DFT results

[r2SCAN+U] Ce3O4Br (#63): average atomic basin volume of cerium from Bader analysis = 19.5 Å3, average atomic basin volume of oxygen from Bader analysis = 16.2 Å3, average atomic basin volume of bromine from Bader analysis = 37.8 Å3
[r²SCAN] Zr3CoIr2Ga2Al (#38): average atomic basin volume of zirconium from Bader analysis = 13.3 Å3, average atomic basin volume of cobalt from Bader analysis = 18.5 Å3, average atomic basin volume of iridium from Bader analysis = 25.2 Å3, average atomic basin volume of gallium from Bader analysis = 16.0 Å3, average atomic basin volume of aluminum from Bader analysis = 9.1 Å3